- scandium tantalum oxide (ScTaO4) [Pnc2], zirconium-for-scandium substitution, substituted fraction x = 1/4: r2SCAN+D3(BJ)-ATM substitution energy E_sub 1.62 eV
- intermetallic BaAgBi [P63/mmc], strontium-for-barium substitution, substituted fraction x = 1/8: DFT (PBEsol) substitution energy E_sub 0.20 eV
- hexagonal WN [P-6m2], oxygen-for-nitrogen substitution, substituted fraction x = 1/18: r2SCAN meta-GGA substitution energy E_sub -0.60 eV
- niobium bismuth antimonide (Nb6BiSb) [Pm-3], gallium-for-antimony substitution, substituted fraction x = 1/4: MACE-MPA-0 (machine-learned potential) substitution energy E_sub 0.32 eV
- beta-Si3N4, oxygen-for-nitrogen substitution (site 2 of 2), substituted fraction x = 1/16: PBE+D3(BJ) (remark: doubtful: it includes the strain energy of another functional's geometry) substitution energy E_sub 1.17 eV
- intermetallic TaNbAl6 [Cmmm], hafnium-for-niobium substitution, biaxial ε∥ = -0.75% on (010) ≡ {001}_tet, doping level 1/4: DFT (PBE) (remark: doubtful: it includes the strain energy of another functional's geometry) substitution energy E_sub 0.16 eV
- WSiC2 [P3m1], P substituting for C (next to 4 Si), 1 in 16: DFT-LDA (remark: doubtful: it includes the strain energy of another functional's geometry) substitution energy E_sub 0.78 eV
- 3C-SiC [F-43m], boron-for-carbon substitution, substituted fraction x = 1/27: DFT (PBEsol) substitution energy E_sub 2.26 eV
- WGeSi [C2/m], arsenic-for-germanium substitution, substituted fraction x = 1/12: SevenNet-l3i5 (machine-learned potential) substitution energy E_sub 0.60 eV
- zinc-blende BP [F-43m], Ge substituting for P, 1 in 27: DFT (PBEsol) (remark: doubtful: it includes the strain energy of another functional's geometry) substitution energy E_sub 2.26 eV
- strontium aluminum tantalum oxide (Sr2AlTaO6) [C2/m], silicon-for-aluminum substitution, substituted fraction x = 1/4: DFT (PBEsol) substitution energy E_sub 2.77 eV
- Zn3In2Te6 [P3m1], Hg substituting for In (4-fold site), 1 in 6: DFT (PBEsol) (remark: doubtful: it includes the strain energy of another functional's geometry) substitution energy E_sub 0.29 eV
- NbWSe2Te2 [P3m1], phosphorus-for-selenium substitution (next to 3 Nb), substituted fraction x = 1/8: PBE+D3(BJ) substitution energy E_sub 1.15 eV
- RuPdSi4 [R-3m], In substituting for Si (10-fold site), 1 in 16: revTPSS (remark: doubtful: it includes the strain energy of another functional's geometry) substitution energy E_sub 1.13 eV
- Zn3Si2GeN6 [P31m], indium-for-silicon substitution, substituted fraction x = 1/6: WC (remark: doubtful: it includes the strain energy of another functional's geometry) substitution energy E_sub 2.56 eV
- Ga2Al4As2PSb3 [Pm], silicon-for-gallium substitution (next to 1 As, 1 P and 2 Sb), substituted fraction x = 1/4: MACE-MPA-0 (machine-learned potential) substitution energy E_sub 0.78 eV